Calculated properties

crystal, symmetry, case, functional, work function φ [eV]
L12 YPt3, #221, (211) surface, r2SCAN meta-GGA, 4.16